{"formula": "Sc3Ru4Ga", "sg": "P4/mmm", "xc": "r²SCAN", "closest Ru–Ga contact distance [angstrom]": 2.63, "closest Sc–Ru contact distance [angstrom]": 2.76}
{"formula": "Fe4RuIr3", "sg": "I4/mmm", "xc": "r²SCAN", "D(EF) with spin-orbit interaction [per eV per atom]": 0.33, "atomization energy per atom with SOC [eV per atom]": 5.61}